Within mBEEF, spinel magnesium indium selenide (remark: doubtful: it includes the strain energy of another functional's geometry) is found to have an energy relative to the R-3m structure of 50.88 meV/atom.